DFT-PBEsol predicts that CoPd2CuO [#123] has a density of states within about 0.4 eV of the Fermi level of 0.874 states/eV per atom, a spin polarisation near the Fermi level of -51.44 % and a largest spin moment on one atom of 1.234 μB.